compound	space group	theory	remark	formation energy from the elements [eV per atom]
Co5Cu2	Immm	r²SCAN	-	0.09
InZnCe	P6₃/mmc, hexagonal	r²SCAN	doubtful: it includes the strain energy of another functional's geometry	-0.43
HfZrV6N8	Fmmm	SevenNet-0 (machine-learned potential)	-	-1.18
NaRhF6	R-3	WC	doubtful: it includes the strain energy of another functional's geometry	-1.86
CaRhPtSi2	I-4m2	r²SCAN	-	-1.01
PbHg3Te4	Amm2	optB88-vdW	doubtful: it includes the strain energy of another functional's geometry	-0.05
SnCdAg₂STe₃	Cc, monoclinic	WC	doubtful: it includes the strain energy of another functional's geometry	-0.13
Sr4SSe3	P4/mmm	r²SCAN	-	-2.39
SnPbTi2O6	Amm2	PBEsol	-	-2.39
Ni5Al6	Immm	HSE06	-	-0.68
TmRbO₂	R3̄m, rhombohedral	r²SCAN	-	-2.88
ordered Ge₀.₂₅Sn₀.₇₅Te₀.₂₅Se₀.₇₅	Amm2, orthorhombic	r²SCAN	-	-0.30
V2Sn3Te10	C2/m	r²SCAN+D3(BJ)	-	-0.24
Ti3MoSe6	R-3	r²SCAN	-	-1.14
Pt₅IrWTa	Amm2, orthorhombic	r²SCAN	-	-0.47
Ga₆AuAg₂Ni₃Pd₃	R3, rhombohedral	r²SCAN+rVV10	-	-0.28